Simulation summary

Sc4CP2 (Pbam), (010) surface, 10.3 Å film | GGA-PBEsol | surface energy: 1.78 J/m²
AgRuZrSc(110) surface (P4mm), 6.7 Å thick film | HSEsol+SOC (remark: doubtful: it includes the strain energy of another functional's geometry) | surface energy: 1.66 J/m²